Simulation summary

Q: What does PBEsol ΔSCF on r²SCAN+rVV10 geometries give for a B atom (bonded to 3 C, and to O of the surface) of intact adsorbed BMe3 on a-HfO₂ (6.7 OH/nm²) (coverage 0.84 per nm²) (remark: its lab check passed, but had no case like this; one small patch, and a learned potential made the glass)?
A: The B 1s binding energy (referenced to the vacuum level of the adsorbate-free surface, calibrated to one measured line) is 193.13 eV.